First-principles data

Bi1 Sr3 Zn1 (No. 12) was studied in r2SCAN+rVV10, where its DOS at the Fermi level (SOC included) equals 0.31 per eV per atom.
Al1 C1 Ru2 Y1 (No. 63) was studied in r2SCAN, where its intensity reflection coefficient at 450 nm equals 48 %, its intensity reflection coefficient at 550 nm equals 49 %, its intensity reflection coefficient at 633 nm equals 52 % and its intensity reflection coefficient at 650 nm equals 53 %.
Within r2SCAN, Na2CeNpS4 (P2/m) is found to have an electron effective mass along a direction 10° from [10−1] of 1.0 m₀, an electron effective mass along a direction 11° from [101] of 1.2 m₀ and an effective electron mass in the b direction of 1.3 m₀.
Within r2SCAN, YZn17Al (R3m) is found to have a DOS at EF of 0.22 per eV per atom.